the Σ3 (111)[1-10] symmetric tilt grain boundary in bcc W (pulled along its normal at 0 K with the lateral lattice held, 30-site bicrystal 4.5 Å across at its narrowest with boundaries 14 Å apart, 520 eV cutoff) was studied in DFT-PBEsol (remark: not checked against measurements; usually a few % past an instability), where its highest normal stress reached in ideal tensile deformation equals 47.1 GPa.
Within RPBE, hexagonal SiC (silicon carbide) (P63mc) (polytype 4H, tensile axis [10-10], other σij = 0) (remark: the same calculation in r2SCAN missed its lab check) is found to have an ideal tensile strength (first maximum of the true stress) of 47.6 GPa.
Within DFT-PBEsol, Si3N4 (P63/m) (β-Si3N4-type structure, in tension along [10-11], other stresses relaxed) (remark: the same calculation in r2SCAN missed its lab check; the crystal gives way abruptly) is found to have an ideal tensile strength (first maximum of the true stress) of 61.6 GPa.
Within DFT-PBEsol, an ordered alloy with Al on 1 of 4 Ga sites in GaAs (F-43m) (neutral Ga3AlAs4 cell of symmetry P-43m, in tension along [111], other stresses relaxed) (remark: not checked against measurements; earlier instabilities weren't tested) is found to have an ideal tensile strength (first maximum of the true stress) of 13.0 GPa, an engineering strain corresponding to the ideal tensile strength of 16 % and a relative change in theoretical tensile strength σth vs. the pure host of 1.4 %.
orthorhombic NiSi (nickel monosilicide) (Pnma) (MnP prototype, b < a < c setting, [101] tensile loading, other stresses relaxed to zero) was studied in RPBE (remark: the same calculation in r2SCAN missed its lab check; not well converged with the k-mesh, so an early peak may not be real; the crystal gives way abruptly), where its ideal tensile strength (first maximum of the true stress) equals 3.70 GPa.
Within RPBE, ordered Cd-for-Al substitution (1 per 8 Al sites) in AlN (aluminum nitride) (P63mc) (B4 parent lattice, cell formula Al7CdN8, cell symmetry P3m1, total charge 0, tensile axis [0001], uniaxial stress conditions) (remark: not checked against measurements; earlier instabilities weren't tested) is found to have an ideal tensile strength (first maximum of the true stress) of 27.7 GPa, an engineering strain corresponding to the ideal tensile strength of 12.5 % and a relative change in theoretical tensile strength σth vs. the pure host of -22.1 %.
Within DFT-PBEsol, Bi substituting for Al at the Σ7 (321)[-111] symmetric tilt grain boundary in fcc Al (uniaxial tensile strain along the GB normal at 0 K with fixed transverse dimensions, one bismuth atom per 0.30 nm² of GB, bicrystal of 52 sites, 4.9 Å wide at its narrowest, 14 Å between GBs) (remark: not checked against measurements; a rearranged structure's, as it gave way in part first, so it may depend much on the loading steps; usually a few % past an instability) is found to have a highest normal stress reached in ideal tensile deformation of 8.1 GPa.
cubic C (carbon) (Fd-3m) (tensile loading in the [100] direction, uniaxial stress state) was studied in RPBE (remark: the same calculation in r2SCAN missed its lab check), where its ideal tensile strength (first maximum of the true stress) equals 195.7 GPa.
Within DFT-PBEsol, BAs (F-43m) (in tension along [110], other stresses relaxed) (remark: the same calculation in r2SCAN missed its lab check) is found to have an ideal tensile strength (first maximum of the true stress) of 32.4 GPa.
tetragonal MoSi2 (molybdenum disilicide) (I4/mmm) (C11b structure, [001] tension at a constant hydrostatic pressure of 8 GPa, other stress components relaxed, stress and strain relative to the hydrostatic state) was studied in DFT-PBEsol (remark: not checked against measurements; in r2SCAN an instability sets in before the peak), where its ideal tensile strength (first maximum of the true stress) equals 42.7 GPa and its engineering strain corresponding to the ideal tensile strength equals 20 %.
Se substituting for Cu at the Σ5 (310)[001] symmetric tilt grain boundary in fcc Cu (one Se atom per 0.20 nm² of boundary, pulled along its normal at 0 K with the lateral lattice held, 40-site bicrystal 3.6 Å across at its narrowest with boundaries 12 Å apart) was studied in DFT (r2SCAN) (remark: not checked against measurements; usually a few % past an instability), where its highest normal stress reached in ideal tensile deformation equals 11.4 GPa.
Within HSE06 on r2SCAN geometries, ordered Fe-for-Ga substitution (1 per 8 Ga sites) in GaN (gallium nitride) (P63mc) (B4 parent lattice, cell formula Ga7FeN8, cell symmetry P3m1, total charge 0, tensile axis [0001], uniaxial stress conditions) (remark: not checked against measurements; earlier instabilities weren't tested) is found to have an estimated ideal tensile strength σ_ideal at the r2SCAN peak-stress strain of 34.5 GPa.
Within DFT (r2SCAN), cubic CaF2 (calcium fluoride) (Fm-3m) (fluorite lattice, pulled along [100], free to deform laterally and in shear) (remark: this method missed its lab check; in r2SCAN an instability sets in before the peak) is found to have an ideal tensile strength (first maximum of the true stress) of 41.4 GPa and a ratio of theoretical strength to Young's modulus (σth/E) of 0.274.
Within DFT-PBEsol, PtAl2 (Fm-3m) (fluorite-type structure, in tension along [100], other stresses relaxed) (remark: the same calculation in r2SCAN missed its lab check; in r2SCAN an instability sets in before the peak) is found to have an ideal tensile strength (first maximum of the true stress) of 38.2 GPa.
hexagonal MoS2 (molybdenum disulphide) (P63/mmc) (polytype 2H, tensile axis [2-1-10], other σij = 0) was studied in optB88-vdW (remark: the same calculation in r2SCAN+rVV10 missed its lab check; the structure may change to another form before the highest stress), where its ideal tensile strength (first maximum of the true stress) equals 16.6 GPa.
Within RPBE, ordered Ga-for-In substitution (1 per 4 In sites) in InP (indium phosphide) (F-43m) (cell formula In3GaP4, SG P-43m, charge 0, tensile axis [111], other σij = 0) (remark: not checked against measurements; earlier instabilities weren't tested) is found to have an ideal tensile strength (first maximum of the true stress) of 9.19 GPa, an engineering strain corresponding to the ideal tensile strength of 13.1 % and a relative change in theoretical tensile strength σth vs. the pure host of -1.2 %.